Task: estimate the rev-vdW-DF2 result for PtSe2 (Pa-3).
Answer: formation energy from the elements -0.2 eV/atom

Q: What does HSE06 give for tetragonal ordered Sc0.6Ga0.4N (I-4m2, No. 119)?
A: The formation energy from the elements is -1.3 eV/atom.

Task: estimate the MACE-MPA-0 (machine-learned potential) result for ZrRuSi (Pnma).
Answer: formation energy from the elements -0.9 eV/atom

Q: What does GGA-PBEsol give for MoNi9Bi2 (P4/mmm)?
A: The formation energy from the elements is 0.1 eV/atom.

Q: What does r²SCAN give for monoclinic ordered In0.8Ga0.2Sb0.4As0.6 (Cm, No. 8)?
A: The formation energy from the elements is -0.3 eV/atom.

Q: What does rev-vdW-DF2 give for trigonal ZrSnPtS6 (P3m1, No. 156)?
A: The formation energy from the elements is -0.9 eV/atom.

Task: estimate the GGA-PBEsol result for orthorhombic ordered Ga0.2Al0.8P0.2As0.8 (Imm2, No. 44).
Answer: formation energy from the elements -0.4 eV/atom

Task: estimate the GGA-PBEsol result for trigonal CoNi3TaGe (P3m1, No. 156).
Answer: formation energy from the elements -0.3 eV/atom